First-principles data

Compound, Method, Remark, Computed band gap excluding tail states [eV]
"melt-quenched amorphous Ge–Sb–Te (10 at.% Ge, 14 at.% Sb and 76 at.% Te)", hybrid DFT (HSE06), a learned potential made the glass, 1.12